{"formula": "Sr2RhFeGe2", "sg": "P-4m2", "case": "at the lattice parameters of Sr2RhFeSi2", "xc": "DFT (PBEsol)", "density of states within about 0.2 eV of the Fermi level [states/eV per atom]": 0.810, "spin polarisation near the Fermi level [%]": -36.70, "largest spin moment on one atom [μB]": 1.054}
{"formula": "ordered GeS0.25Se0.75", "sg": "Cmmm", "xc": "DFT (r2SCAN)", "volume [Å³ per atom]": 22}
{"formula": "La4ScSbSe2", "sg": "P2/m", "case": "on the lattice of La4BiSbSe2", "xc": "DFT (r2SCAN)", "density of states within about 0.2 eV of the Fermi level [states/eV per atom]": 0.990, "shear modulus (Hill average) [GPa]": 9.97, "Young's modulus (Hill average) [GPa]": 28.03, "Poisson's ratio (Hill average)": 0.406, "longitudinal speed of sound in a polycrystal [km/s]": 3.332, "transverse speed of sound in a polycrystal [km/s]": 1.326}
{"formula": "In2AgSb", "sg": "Amm2", "xc": "MS-PBEl", "density of states within about 0.2 eV of the Fermi level [states/eV per atom]": 0.364, "mean Fermi velocity [10⁵ m/s]": 7.207}
{"formula": "SiBr3", "sg": "R-3", "xc": "HSE06+D3", "lattice constant a [Å]": 6.820, "lattice constant c [Å]": 22.13, "density [g/cm³]": 2.993, "mean distance to the nearest neighbour [Å]": 2.198}
{"formula": "ordered Cd0.6Zn0.4S0.6Te0.4", "sg": "I-4m2", "xc": "DFT (PBEsol)", "elastic constant C13 [GPa]": 48.50, "elastic constant C33 [GPa]": 72.90, "elastic constant C44 [GPa]": 25.46, "Poisson's ratio (Hill average)": 0.346, "longitudinal speed of sound in a polycrystal [km/s]": 3.967, "transverse speed of sound in a polycrystal [km/s]": 1.927}
{"formula": "cubic SrVO3", "sg": "Pm-3m", "case": "+1% uniaxial strain along [110]", "xc": "DFT (PBEsol)", "density [g/cm³]": 5.548, "mean distance to the nearest neighbour [Å]": 2.066, "shortest distance from O to its first shell of neighbours [Å]": 1.903, "longest distance from O to its first shell of neighbours [Å]": 1.915, "mean transverse strain [%]": -0.258}
{"formula": "Sc2Ni2Se7", "sg": "Fd-3m", "xc": "revTPSS", "remark": "doubtful: it includes the strain energy of another functional's geometry", "energy of formation [eV per atom]": -0.8}